Formula; Space group; System; Method; Remark; Result
Be₃ZnTe₄; P4̄3m; Sb_Te defect, 1 in 32; OFR2; doubtful: it includes the strain energy of another functional's geometry; substitution energy E_sub 1.76 eV
Ba₆NO₃F₂; C2/m; -; r2SCAN+D4; -; mean density of states in a window of roughly ±0.4 eV centred on E_F 0.191 states/eV per atom